First-principles data

Calculations on Cu5Ni (010) (space group #12) (d_slab = 11.3 Å) with MEAM (force field) yield an E_surf of 1.44 J/m^2. Calculations on an Ag atom occupying a Na lattice site (AgNa) in Mo3NaS3 (space group #176) (1 out of 4) with AM05 yield a calculated electronic gap between occupied and empty levels of 0.000 eV.